r2SCAN+rVV10 predicts that a substitutional copper impurity at the palladium site (site 3 of 4) in HfPd<sub>9</sub>Zn<sub>2</sub> in No. 123 (1 out of 18) has a substitutional energy of -0.04 eV. r2SCAN+D3(BJ)-ATM+SOC gives a substitutional titanium impurity at the scandium site in ScZnGaAl in No. 47 (1 out of 8) a density of states within about 0.4 eV of the Fermi energy of 0.293 states/eV per atom.